| Crystal | Space group | Functional | Result |
|---|---|---|---|
| Ag2ThBr6 | Pnnm | r²SCAN+rVV10 | formation energy -1.26 eV per atom |
| Sr₂LaRuO₆ | P2₁/c | DFT-r2SCAN | formation energy -2.63 eV per atom |
| Ba₈SbP₃Br₄ | R3̄m | r²SCAN+rVV10 | volume 38.1 Å³ per atom |
| Ba₂MgPt₃Ga₄ | P4̄m2 | DFT-r2SCAN | interband ε2 (3 eV) 7.5; interband ε2 (5 eV) 5.6 |
| Ca₃AgGa₂ | P4/mmm | DFT-r2SCAN | width of hyperbolic range 0.00 eV; mean interband ε2 from 800 to 2500 nm 27 |
| YCo₂Zn₅ | Immm | DFT-r2SCAN | field gradient Vzz (Y) 9.95 ×10²¹ V/m²; field gradient's asymmetry (Y) 0.41; field gradient Vzz (Co) -2.85 ×10²¹ V/m²; field gradient's asymmetry (Co) 0.81; quadrupole coupling size (Co) 29.0 MHz; highest NQR line (Co) 5.77 MHz |
| CaAu₅Ge₂ | Immm | DFT-r2SCAN | states at Fermi level with spin-orbit coupling 0.30 per eV per atom |
| MgAg₄Ga₄ | C2/m | DFT-r2SCAN | reflectance (450 nm) 70 %; reflectance (550 nm) 75 %; reflectance (633 nm) 78 %; reflectance (650 nm) 79 % |
| BaPd4Sn2 | I4/mcm | DFT-r2SCAN | electrons per atom (filled shells, Ba 5p) 6.0; band centre from the Fermi level (filled shells, Ba 5p) -13.66 eV; electrons per atom (filled shells, Pd 4d) 9.4; band centre from the Fermi level (filled shells, Pd 4d) -2.93 eV; electrons per atom (filled shells, Sn 5s) 1.5; band centre from the Fermi level (filled shells, Sn 5s) -7.67 eV |
| Yb2MnSe4 | Fd-3m | r²SCAN+rVV10 | magnetisation 0.24 T; spin polarisation at Fermi level 25 % |
| P₂Se | P2₁/m | r²SCAN+rVV10 | mean electron effective mass 0.26 electron masses |
| CaNiRh₂C | P4/mmm | DFT-r2SCAN | permittivity at 633 nm (ε1) -6.5; permittivity at 633 nm (ε2) 25 |
| Cu₃Ga | P6₃/mmc | DFT-r2SCAN | volume 12.1 Å³ per atom |
| K3Mg2CoF9 | P-3m1 | DFT-HSE06 | calculated least direct gap 5.15 eV |
| AgAuIn₂ | Amm2 | DFT-r2SCAN | states at Fermi level with spin-orbit coupling 0.30 per eV per atom |
| NpRu₂Si₂ | I4/mmm | DFT-r2SCAN | interband ε2 (3 eV) 12; interband ε2 (5 eV) 9.7 |